r2SCAN predicts that Mo at the Σ5 (210)[001] symmetric tilt grain boundary in fcc Ir (substituting for Ir 1.8 Å from the boundary plane, one solute atom per 0.83 nm²) (remark: this method missed its lab check) has a segregation energy relative to a substitutional site in bulk Ir (negative = favorable segregation) of 0.14 eV.

r2SCAN predicts that Cl at the coincidence interface of Ir(111) with Ti-terminated TiN(111) (substituting for Ir 0.4 Å from the interface plane, one solute atom per 1.02 nm², matched at 16:13 surface cells, rotated by 13.9°, TiN strained by 0.8% and 0.8%) (remark: not checked against measurements; an idealized interface, with no sites tried inside the TiN) has a segregation energy relative to a substitutional site in bulk Ir (negative = favorable segregation) of -1.33 eV.